compound; symmetry; method; remark; longitudinal sound speed in the polycrystalline material [km s⁻¹]; polycrystalline transverse sound velocity [km s⁻¹]; Debye temperature from elastic constants [K]
Pt3 W1; Pm-3n, #223; EAM (force field); doubtful: the cell is unstable against strain in DFT; 3.903; 1.517; 202.2
Co1 In1 Ni1 Sb1; Pmma, #51; PBEsol; -; 4.667; 2.357; 307.6